Compound, Symmetry, Method, Intensity reflection coefficient at 450 nm [%], Intensity reflection coefficient at 550 nm [%], Intensity reflection coefficient at 633 nm [%], Intensity reflection coefficient at 650 nm [%]
Ba3In4Ge4, Immm, r2SCAN, 57, 55, 58, 59
Pt4Sr2Ge3P, P-4m2, r2SCAN, 43, 53, 61, 62
CuAg2Au8 intermetallic, C2/m, r2SCAN, 45, 64, 86, 88
CoNiGa2 intermetallic, Cmcm, r2SCAN, 44, 42, 42, 44
NbPt8Zn2 intermetallic, C2/m, r2SCAN, 63, 61, 61, 61
tantalum manganese gallium carbide (TaMnGaC), P6_3mc, r2SCAN, 49, 52, 51, 51
ullmannite-type NiSbSe, -, r2SCAN, 55, 47, 50, 50
CaLa2Mg5 intermetallic, I4/mmm, r2SCAN, 57, 65, 63, 63
Ag2AlS3, Imm2, r2SCAN, 14, 9, 13, 13
ScPdCuIn, F-43m, r2SCAN, 29, 39, 64, 67
zirconium ruthenium oxide (Zr6RuO), P-1, r2SCAN, 53, 55, 55, 55
yttrium platinum gold germanide (Y2Pt4AuGe3), P-4m2, r2SCAN, 42, 40, 51, 55
Cu7Ag3 intermetallic, P4/mmm, r2SCAN, 63, 73, 82, 83
scandium iridium silicide (Sc2Ir3Si), P6_3/mmc, r2SCAN, 55, 51, 54, 54
La3Mg3Ir2In intermetallic, P-62m, r2SCAN, 57, 56, 58, 59
palladium gold hydride (Pd5AuH4), C2/m, r2SCAN, 53, 60, 59, 60